Simulation summary

Task: estimate the r2SCAN+rVV10 result for Nb2PdTe6 (C2/m).
Answer: layer thickness between outermost atomic planes 4.25 Å, basal spacing of the crystal 6.78 Å and shortest interlayer contact 3.75 Å

Task: estimate the HSE06 result for the (013) surface plane of ordered BaTe0.25Se0.5S0.25 (Imma, orthorhombic) (terminated by a half layer of Ba over Te2SeS, from the bulk band edges).
Answer: ionization potential 4.29 eV

Q: What does r2SCAN+rVV10 with HSE06 band edges give for Se vacancy in SbAs3Se6 (P21/m) (site 2e at 0.98 0.25 0.63, in the growth that favours it most) (remark: further charges may be stable)?
A: The energy of defect formation with the Fermi level at the gap centre is 1.15 eV.

Q: What does r2SCAN+rVV10 give for V2Te3 (C2/m, monoclinic)?
A: The net magnetization is 0.00 μ_B/atom.

Task: estimate the HSE06 result for the copper vacancy in stannite Cu2CdGeSe4.
Answer: acceptor ionization energy (0/-1) 0.05 eV and E_CBM - E(0/-1) 0.80 eV

Task: estimate the r²SCAN result for the sulfur–sulfur complex (S_C–S_C) in C (Fd-3m, cubic) (remark: S_C–S_C(+3) may not be converged).
Answer: E(+3/+2) - E_VBM -0.16 eV

Task: estimate the r²SCAN result for the neutral gadolinium vacancy in Gd3BiO7 (P-1, triclinic) (under Gd-rich conditions, 2i site with fractional coordinates 0.26, 0.48, 0.39).
Answer: defect formation energy without geometry optimisation 15.15 eV and total magnetic moment change ΔM 6 μB

Q: What does r²SCAN give for the (10-10) surface plane of La2O2Se (P-3m1, trigonal) (terminated by a half layer of Se over LaO)?
A: The displacement of surface selenium atoms away from the middle of the slab is 0.07 Å.

Task: estimate the r²SCAN result for the (121) surface plane of SrSnO3 (Imma, orthorhombic) (terminated by 2 O over O).
Answer: E_surf 1.40 J m⁻²

Q: What does HSE06 give for Ta on Cu's site in Tl3Cu3Ta2S8 (C2) (site 4c at 0.13 0.25 0.68)?
A: The E(+2/+1) - E_VBM is 0.59 eV, the E_CBM - E(+2/+1) is 2.03 eV, the E(+1/0) - E_VBM is 1.37 eV, the donor ionization energy (+1/0) is 1.25 eV, the acceptor ionization energy (0/-1) is 2.51 eV and the E_CBM - E(0/-1) is 0.11 eV.

Task: estimate the r2SCAN+rVV10 result for the (001) surface plane of BaP4Te2 (Pnma, orthorhombic) (terminated by Te over P, P, BaTe and 2 P, from the bulk band edges).
Answer: electron affinity (EA) 3.77 eV

Task: estimate the r²SCAN result for the (310) surface of CaC2 (I4/mmm) (ending in CaC2 over CaC2).
Answer: mean in-plane tensile surface stress 0.4 N/m

Task: estimate the r2SCAN+rVV10 result for the random-alloy phase of CaSrN (R-3m, rhombohedral).
Answer: mixing energy 9.5 meV atom⁻¹, Ω (regular solution model) 0.057 eV per shared site, ρ 2.96 g/cm^3 and V/V_Vegard − 1 0.5 %

Q: What does r²SCAN give for the (100) surface plane of Ba5Si3 (P4/ncc, tetragonal) (terminated by Ba over Ba and Si)?
A: The displacement of surface barium atoms away from the middle of the slab is -0.75 Å.

Q: What does r2SCAN+rVV10 with HSE06 band edges give for selenium on the arsenic site in As2SO6 (P2_12_12, orthorhombic)?
A: The zero-phonon transition energy for electron capture by the q = 0 defect is 3.16 eV, the lattice reorganization energy λ (e⁻ capture, initial q = 0) is 1.35 eV, the mean phonon energy of the q → q − 1 electron-capture transition with q = 0 is 65 meV, the classical CC-diagram barrier to nonradiative electron trapping by a defect of charge 0 is 0.61 eV, the PL peak position for radiative electron capture by the 0 charge state is 1.81 eV and the PL band width W(300 K) for electron capture by the 0 state is 0.76 eV.

Task: estimate the r²SCAN result for the (10-11) surface plane of MnNi4Ga3 (R-3m, rhombohedral) (terminated by a half layer of Ga over Ni, Ga, Ni and Ga).
Answer: electron work function 4.56 eV